First-principles data

ωB97M-V/SMD//B3LYP-D4 with no outer waters predicts that the aqueous species Y(NH2O)(H2O)6²⁺ (distorted dodecahedral, singlet, ligand bound by 1 O on N and 1 amine N; ligand, in any protonation state: hydroxylamine) has a Wiberg bond order from Y to the ligand's O on N of 0.58, a WBI(Y–N_amine) of 0.35, a lowest Y–H2O bond order (Wiberg) of 0.28 and a max Wiberg BO for Y–aqua bonds of 0.32.